Computed values

cubic aluminum fluoride, -1.5% uniaxial strain parallel to [001] by PET-OMat-S (machine-learned potential) => energy relative to the unstrained cell 2.559 meV/atom, uniaxial stress, positive in tension -4.763 GPa
Ba2ScGaO4F2 (I4/mmm, #139), +1% (110) biaxial strain by DFT (LDA) => energy relative to the unstrained cell 1.722 meV/atom, mean in-plane stress, positive in tension 2.300 GPa
Zn3GeO4 (R3m), +1.5% biaxial strain in the (0001) plane by r2SCAN+rVV10 => energy relative to the unstrained cell 4.030 meV/atom, mean in-plane stress, positive in tension 3.667 GPa
Bi2Te2Se (R-3m), -4.5% biaxial strain in the (0001) plane, other dimensions held by GFN1-xTB (tight binding) => energy relative to the unstrained cell 59.12 meV/atom, mean in-plane stress, positive in tension -8.329 GPa
CrO3 (Ama2), +3% uniaxial strain along [100], other dimensions held by r2SCAN+D3(BJ) => energy relative to the unstrained cell 3.527 meV/atom, uniaxial stress, positive in tension 3.037 GPa
ordered CdS0.5Se0.5 (P3m1, #156), -4.5% (0001) biaxial strain by MACE-MPA-0 (machine-learned potential) => energy relative to the unstrained cell 28.71 meV/atom, mean in-plane stress, positive in tension -3.755 GPa
ordered In0.5Ga0.5S (P-6m2, #187), +1.5% (0001) biaxial strain by optB88-vdW => energy relative to the unstrained cell 3.683 meV/atom, mean in-plane stress, positive in tension 1.410 GPa
Pb2Bi2Se5 (P-3m1, #164), -2% (0001) biaxial strain by rev-vdW-DF2 => energy relative to the unstrained cell 6.111 meV/atom, mean in-plane stress, positive in tension -1.600 GPa